DFT results

| Formula | Symmetry | Functional | Result |
|---|---|---|---|
| SrPb2Ti3O9 | P4mm | MACE-MPA-0 (machine-learned potential) | G_VRH 35.38 GPa; Hill Young's modulus EH 89.33 GPa; second-order elastic constant C11 181.9 GPa; second-order elastic constant C12 81.77 GPa; second-order elastic constant C13 50.84 GPa; second-order elastic constant C33 41.01 GPa |
| CdZn4S4Te | R3m | Stillinger-Weber (force field) | G_VRH 37.01 GPa; Hill Young's modulus EH 98.40 GPa; Poisson's ratio from the Hill-averaged bulk and shear moduli 0.329; longitudinal wave velocity of the polycrystalline aggregate 5.610 km s⁻¹; isotropic aggregate VS 2.830 km s⁻¹; ΘD (elastic) 334.0 K |
| ordered In0.5Ga0.5P | Cm | GFN1-xTB (tight binding) | G_VRH 33.55 GPa; Hill Young's modulus EH 87.14 GPa; Poisson's ratio from the Hill-averaged bulk and shear moduli 0.299; calculated Vickers hardness (empirical relation) 5.066 GPa; longitudinal wave velocity of the polycrystalline aggregate 5.240 km s⁻¹; isotropic aggregate VS 2.808 km s⁻¹ |
| AuGaGeTe4 | I-4 | MACE-MPA-0 (machine-learned potential) | G_VRH 13.26 GPa; Hill Young's modulus EH 34.15 GPa; second-order elastic constant C11 36.38 GPa; second-order elastic constant C12 19.79 GPa; second-order elastic constant C13 22.61 GPa; second-order elastic constant C33 39.92 GPa |